Calculated properties

r2SCAN predicts that SnMo₂Ti (Ama2, #40) has a bulk modulus of 194 GPa.
r2SCAN gives RhGeS (P2₁, #4) a bulk modulus of 143 GPa.
r2SCAN predicts that ZrInSr₂O₆ (P2₁/c, #14) has a bulk modulus of 133 GPa.
r2SCAN gives NbPt3Zn2 (P4/mmm) a bulk modulus of 210 GPa.
r2SCAN+rVV10 predicts that Sn₂AgSbTe₄ (P2/m, #10) has a bulk modulus of 52 GPa.
r2SCAN gives Cr4ZnC2P (P-6m2) a bulk modulus of 122 GPa.
r2SCAN gives SnPd₉Hf₂ (P4/mmm, #123) a bulk modulus of 184 GPa.
r2SCAN gives Hf2GeN (P63/mmc) a bulk modulus of 181 GPa.